DFT results

* ZnCdHg2I8 (space group I-42m): PBE+D3(BJ) electron effective mass 0.23 m_e
* monoclinic Ge1 Mg1 O3 (space group C2/m): PBE electron effective mass 0.34 m_e
* RbK3Se2Br6Cl6 (space group R3m): PBE+D3(BJ) (remark: doubtful) electron effective mass 0.44 m_e
* rhombohedral CrBr3, 2D slab, 2 layers thick: LDA (remark: doubtful) electron effective mass 5.01 m_e
* orthorhombic Cd1 Se2 Te2 Zn3 (space group Cmm2): r2SCAN electron effective mass 0.11 m_e
* monoclinic As1 Br1 Sb4 Te4 (space group Cm): PBE+D3(BJ) (remark: doubtful: the gap is so narrow that the bands may be inverted) electron effective mass 0.21 m_e
* Sb2Se3 (space group Pnma): LDA (remark: doubtful) electron effective mass 0.16 m_e [experiment: electron mass = 2.2 m_e]
* monoclinic Mo1 Se1 Te1 (space group Cm): vdW-DF (remark: doubtful) electron effective mass 0.59 m_e
* In2AlPAs2 (space group Pm): PBEsol electron effective mass 0.04 m_e
* triclinic Ge5 Si10 Sn1 (space group P1): SCAN (remark: doubtful) electron effective mass 0.27 m_e
* Ba4Se3S5 (space group P1): PBE (remark: doubtful) electron effective mass 0.26 m_e
* orthorhombic O5 Pb2 S1 Ti2 (space group Amm2): PBE (remark: doubtful) electron effective mass 1.02 m_e
* monoclinic Cd5 Hg1 S3 Se2 Te1 (space group Pm): revPBE+D3(BJ) electron effective mass 0.07 m_e
* monoclinic zirconium tin sulfide ZrSn2S6 (space group C2/m): rev-vdW-DF2 electron effective mass 0.73 m_e
* tetragonal Ba1 O4 Te1 (space group I4_1/a): PBEsol electron effective mass 0.49 m_e
* CaZrO3 (space group I4/mcm): PBEsol electron effective mass 0.87 m_e
* orthorhombic Ge1 O8 Si1 Sn2 (space group Immm): PBE electron effective mass 0.23 m_e
* S3 Sb2, 2D slab: PBE+D3 electron effective mass 0.21 m_e
* triclinic Br1 Re3 Se2 Te2 (space group P-1): PBE electron effective mass 1.05 m_e
* TaNbV2Se10 (space group Cm): LDA (remark: doubtful: the gap is so narrow that the bands may be inverted) electron effective mass 1.52 m_e
* trigonal Na3 O9 Sb1 Ta2 (space group P-3m1): PBE electron effective mass 0.82 m_e
* rhombohedral Ga1 In1 S1 Se1 (space group R3m): PBE+D3(BJ) electron effective mass 0.12 m_e
* monoclinic Hf1 S1 Se1 (space group C2/m), 2D slab, 2 layers thick: rev-vdW-DF2 electron effective mass 0.34 m_e
* monoclinic magnesium zinc oxide Mg3Zn2O5 (space group C2/m): PBE+U electron effective mass 0.29 m_e
* cubic titanium nickel platinum silicide Ti4NiPt3Si4 (space group P-43m): TASK electron effective mass 1.26 m_e
* tetragonal Pb4 S4 Se1 Sn1 (space group I4mm): PBE electron effective mass 0.28 m_e
* monoclinic thallium oxide Tl4O3 (space group P2_1/m), 2D slab, 2 layers thick: rev-vdW-DF2 electron effective mass 0.35 m_e
* 2H-WSSe (space group P63mc), sheet, 3 layers: r2SCAN+D3(BJ) electron effective mass 0.33 m_e
* monoclinic Hf1 Pt1 S2 Se2 (space group Pm): r2SCAN+D3(BJ) electron effective mass 0.42 m_e
* CdZn5TeS2Se3 (space group Cm): GLLB-SC electron effective mass 0.15 m_e
* monoclinic F8 Ge3 Sn1 (space group C2): r2SCAN+rVV10 electron effective mass 0.91 m_e
* rhombohedral As1 Li2 O6 Sb1 (space group R3): r2SCAN electron effective mass 0.49 m_e